DFT results

r2SCAN meta-GGA run on InCuCoSb (P2/m), -0.8% uniaxial strain along [010] finished: lattice constant a = 5.043 Å, cell parameter along the b axis = 3.935 Å, c lattice constant = 7.069 Å, D_calc = 8.507 g/cm^3, nearest-neighbor distance averaged over all atoms = 2.553 Å, distance from copper to the closest atom in its first coordination shell = 2.521 Å
r2SCAN meta-GGA run on ScInSi2O7 (Imma), -3% biaxial strain in the (001) plane finished: lattice constant a = 6.387 Å, cell parameter along the b axis = 6.489 Å, c lattice constant = 9.536 Å, D_calc = 5.512 g/cm^3, nearest-neighbor distance averaged over all atoms = 1.824 Å, distance from silicon to the closest atom in its first coordination shell = 1.732 Å
r2SCAN meta-GGA run on CoNb6 (I4/mmm) finished: lattice constant a = 3.249 Å, c lattice constant = 22.32 Å, D_calc = 8.690 g/cm^3, nearest-neighbor distance averaged over all atoms = 2.770 Å, distance from cobalt to the closest atom in its first coordination shell = 2.713 Å, maximum distance from Co to its first-shell neighbors = 2.713 Å
DFT (PBEsol) run on InZnCe (P63/mmc), +2.25% biaxial strain in the (11-20) plane finished: lattice constant a = 4.830 Å, c lattice constant = 7.004 Å, D_calc = 7.655 g/cm^3, nearest-neighbor distance averaged over all atoms = 2.907 Å, distance from cerium to the closest atom in its first coordination shell = 3.246 Å, maximum distance from Ce to its first-shell neighbors = 3.502 Å
r2SCAN meta-GGA run on Pt2SnTiS8 (C2/m), +1.6% uniaxial strain along [001] finished: lattice constant a = 11.86 Å, cell parameter along the b axis = 7.135 Å, c lattice constant = 7.285 Å, D_calc = 5.295 g/cm^3, nearest-neighbor distance averaged over all atoms = 2.417 Å, distance from platinum to the closest atom in its first coordination shell = 2.390 Å
r2SCAN meta-GGA run on Ba3In2Bi4 (C2/m) finished: lattice constant a = 18.01 Å, cell parameter along the b axis = 4.911 Å, c lattice constant = 8.408 Å, D_calc = 6.966 g/cm^3, nearest-neighbor distance averaged over all atoms = 3.203 Å, conventional unit-cell parameter β = 108.7 °
r2SCAN meta-GGA run on VTiHf2O8 (Pmm2) finished: lattice constant a = 3.832 Å, cell parameter along the b axis = 3.904 Å, c lattice constant = 10.02 Å, D_calc = 6.466 g/cm^3, nearest-neighbor distance averaged over all atoms = 1.963 Å, distance from hafnium to the closest atom in its first coordination shell = 1.995 Å
HSE06 hybrid DFT run on Sn2Au2Ag2SrBaSe8 (P2), -2% biaxial strain in the (001) plane finished: lattice constant a = 6.873 Å, cell parameter along the b axis = 8.089 Å, c lattice constant = 8.297 Å, D_calc = 6.142 g/cm^3, nearest-neighbor distance averaged over all atoms = 2.583 Å, distance from selenium to the closest atom in its first coordination shell = 2.435 Å
DFT (PBEsol) run on manganese hexafluorotitanate (MnTiF6) (P-1), -2% biaxial strain in the (010) plane finished: lattice constant a = 5.317 Å, cell parameter along the b axis = 5.305 Å, c lattice constant = 5.420 Å, D_calc = 3.254 g/cm^3, nearest-neighbor distance averaged over all atoms = 1.898 Å, distance from titanium to the closest atom in its first coordination shell = 1.875 Å; vs experiment: unstrained MnTiF6 (VF3 type, R-3c): density 3.09 g/cm³ (powder, X-ray density)
DFT (PBEsol) run on Fe5RhPt2 (I4/mmm) finished: lattice constant a = 5.267 Å, c lattice constant = 7.315 Å, D_calc = 12.64 g/cm^3, nearest-neighbor distance averaged over all atoms = 2.610 Å, distance from iron to the closest atom in its first coordination shell = 2.610 Å, maximum distance from Fe to its first-shell neighbors = 2.633 Å
DFT (PBEsol) run on Pb4SSe3 (P4/mmm) finished: lattice constant a = 4.277 Å, c lattice constant = 12.13 Å, D_calc = 8.213 g/cm^3, nearest-neighbor distance averaged over all atoms = 3.003 Å
DFT (PBEsol) run on VPbO2 (R-3m), spins parallel finished: lattice constant a = 3.086 Å, c lattice constant = 20.68 Å, D_calc = 8.473 g/cm^3, nearest-neighbor distance averaged over all atoms = 2.139 Å
r2SCAN meta-GGA run on Ni5Ba6O15 (R32), at 9 GPa finished: lattice constant a = 9.670 Å, c lattice constant = 12.52 Å, D_calc = 6.673 g/cm^3, nearest-neighbor distance averaged over all atoms = 2.004 Å, maximum distance from Ba to its first-shell neighbors = 2.937 Å, relative volume change = -6.817 %; vs experiment: Ni5Ba6O15 (R32) at ambient pressure: a = 9.889, c = 12.867 Å
r2SCAN meta-GGA run on Al8Ta2W (C2/m) finished: lattice constant a = 9.290 Å, cell parameter along the b axis = 3.781 Å, c lattice constant = 9.927 Å, D_calc = 7.420 g/cm^3, nearest-neighbor distance averaged over all atoms = 2.684 Å, conventional unit-cell parameter β = 102.1 °
DFT (PBEsol) run on AlCuRu (Imma) finished: lattice constant a = 4.620 Å, cell parameter along the b axis = 4.983 Å, c lattice constant = 6.616 Å, D_calc = 8.355 g/cm^3, nearest-neighbor distance averaged over all atoms = 2.459 Å
r2SCAN meta-GGA run on CuCo2Al3 (I4/mmm) finished: lattice constant a = 4.017 Å, c lattice constant = 17.52 Å, D_calc = 6.166 g/cm^3, nearest-neighbor distance averaged over all atoms = 2.452 Å, distance from aluminum to the closest atom in its first coordination shell = 2.430 Å, maximum distance from Al to its first-shell neighbors = 2.969 Å